Simulation summary

LAK run on InSScTe₂, 2D sheet, +2% biaxial strain in its plane (remark: doubtful) finished: electron affinity = 4.66 eV
WC run on Si5GeP8 [Cc] finished: mean electron mass = 0.38 m_e
DFT-PBEsol run on FeMnGe [P63/mmc] finished: density = 8.348 g/cm³, mean distance to the nearest neighbour = 2.413 Å, lattice constant a = 4.124 Å, lattice constant c = 4.955 Å, mean distance from the Mn site to its 11 nearest neighbours = 2.564 Å; vs experimental value: a = 4.104, c = 5.223 Å (MnGeNi type, hexagonal)
PBE+D3(BJ) run on C₃Tl₄ [R3̄m] (remark: doubtful: it includes the strain energy of another functional's geometry) finished: energy of formation = 1.59 eV/atom
DFT-PBE run on cubic lead scandium tantalate finished: volume = 13.8 Å³/atom
DFT-PBE run on O₆Pb₂SnZr [P4mm] finished: volume = 14.6 Å³/atom
MACE-MPA-0 (machine-learned potential) run on Mg₂NbO₆Sc [P4/mmm] (remark: without LO-TO splitting) finished: top optical phonon = 796 cm-1
DFT-PBEsol run on HfZr2NbO8 [P-4m2], at 12 GPa finished: lattice constant a = 3.513 Å, lattice constant c = 9.959 Å, density = 7.862 g/cm³, mean distance to the nearest neighbour = 2.060 Å, shortest distance from Zr to its first shell of neighbours = 2.067 Å, longest distance from Zr to its first shell of neighbours = 2.068 Å